Crystal  Method  Valence band discontinuity ΔE$_{v}$ (positive if higher in the film) [eV]  Conduction band discontinuity ΔE$_{c}$ (positive if higher in the film) [eV]
tetragonal InGaP$_{2}$ (001) [zincblende (100)] on top of cubic NiO (100)  r2SCAN+rVV10 with HSE06 band edges  1.31  -1.53
orthorhombic TaVO$_{5}$ (101) on top of tetragonal SnO$_{2}$ (101), lattice match 2  r2SCAN+rVV10 with HSE06 band edges  -0.195  0.449